r²SCAN predicts that AgGaGeO$_4$ (No. 82) has a band-gap shift per unit pressure of -21.3 meV/GPa, a theoretical dE_g/d ln V of 1.59 eV, a theoretical volume deformation potential of the minimum direct band gap of 0.43 eV and a hydrostatic bulk modulus of 74.8 GPa. r²SCAN gives Ni$_5$PdP$_2$ (No. 71) a L* (CIELAB colour) of 76, a colour parameter a* of 1, a color parameter b* of 1 and a C* of 1. r²SCAN+rVV10 predicts that BaAc2I8 (C2/m) has a centroid of the occupied I 5p PDOS (E$_{VBM}$ = 0) of -1.55 eV. r²SCAN+rVV10 gives Ca2PbCl6 (P-31m) a number of 6s electrons per lead atom in filled states of 2.0, a centroid of the occupied Pb 6s PDOS (E$_{VBM}$ = 0) of -5.78 eV, a number of 6p electrons per lead atom in filled states of 1.2, a number of 3p electrons per chlorine atom in filled states of 5.7 and a centroid of the occupied Cl 3p PDOS (E$_{VBM}$ = 0) of -1.69 eV. r²SCAN predicts that CeNpS$_4$ (No. 123) has an average Bader charge of Ce of 1.99 e, an average Bader charge of Np of 2.08 e and an average Bader charge of S of -1.02 e. r²SCAN predicts that GdCu$_2$Ge$_2$ (No. 139) has a number of 4s electrons per germanium atom in filled states of 1.4, a DOS-weighted average of E − E$_F$ over occupied Ge 4s states of -9.33 eV, a number of 4p electrons per germanium atom in filled states of 3.2 and a DOS-weighted average of E − E$_F$ over occupied Ge 4p states of -3.52 eV. r²SCAN gives Ca$_5$Ni$_2$As (No. 140) an abs. cross section per particle volume (small sphere in water, 400–700 nm) of 21 μm²/μm³ and an abs. cross section per particle volume (small sphere in water, 700–1350 nm) of 9.7 μm²/μm³. r²SCAN gives Ba$_8$Au$_2$In$_3$ (No. 65) an intraband plasma frequency of 2.06 eV, an RMS Fermi velocity of 2.65 ×10⁵ m/s, a ρ·λ of 33.8 ×10⁻¹⁶ Ω m², a lowest plasma frequency ω$_p$ of 1.85 eV, a largest intraband plasma frequency of 2.30 eV and a product of resistivity and electron mean free path along the most favourable axis of 28.3 ×10⁻¹⁶ Ω m². r²SCAN gives Hf$_2$AsN (No. 160) a bulk elastic modulus of 188 GPa. r²SCAN+U+rVV10 predicts that CsCoRhCl$_6$ (No. 5) has a nearest-neighbour bond length d(Rh–Cl) of 2.35 Å, a nearest-neighbour bond length d(Co–Cl) of 2.44 Å and a nearest-neighbour bond length d(Cs–Cl) of 3.40 Å. r²SCAN gives Pt7Al (Fm-3m) a formation enthalpy of -0.35 eV atom⁻¹. r²SCAN predicts that Ti$_3$Ru$_4$Zn (No. 166) has a principal EFG component V$_{zz}$ at the Zn site of 0.05 ×10²¹ V/m², an EFG asymmetry (Zn) of 0.00, a Zn NQCC (absolute value) of 0.156 MHz and a highest pure quadrupole resonance frequency of zinc of 0.047 MHz.